Computed values

| Formula | System | Theory | Remark | Result |
|---|---|---|---|---|
| clean W(110) | reaction MoCl5 → MoCl5* (between the inhibitors) at a full inhibitor layer of FC6H4NH2 (bound by FC6H4NH2 → C6H5NF* + ½ H2; 2.7 per nm²), 1.48 nm² cell, gas at 10 Pa | transition-state theory on r²SCAN+rVV10 | not checked against measurements; each molecule is taken to wait as the bound ion; from a constrained structure, not a true saddle; the adsorbed precursor is ionized, so this holds only at about one per cell; the inhibitors move aside, over an unknown barrier; the top may be a constrained point on the way into the layer; with estimated vibrations | Arrhenius activation energy referenced to the adsorbed state at 400 °C 1.48 eV; log₁₀ of the Arrhenius prefactor for the surface reaction starting from the adsorbed state, in s⁻¹, at 400 °C 11.8; log10 of the rate constant from the adsorbed state in s⁻¹ at 400 °C 0.7 |
| bare Cu(111) | reaction C8H18O3P* + H2O → OctPO3H2 + OH* at a full inhibitor layer of octylphosphonic acid (bound by OctPO3H2 → PC8H18O3* + ½ H2; 5.4 per nm²), 1.48 nm² cell, gas at 10 Pa | transition-state theory on r²SCAN+rVV10 | this method missed its lab check on layers' densities and losses; a higher saddle may lie on the way; an unconfirmed saddle; includes a rearrangement of the surface; other bonds change too; with estimated vibrations | Arrhenius activation energy referenced to the adsorbed state at 250 °C 0.55 eV; log₁₀ of the Arrhenius prefactor for the surface reaction starting from the adsorbed state, in s⁻¹, at 250 °C 12.5; log10 of the rate constant from the adsorbed state in s⁻¹ at 250 °C 7.2 |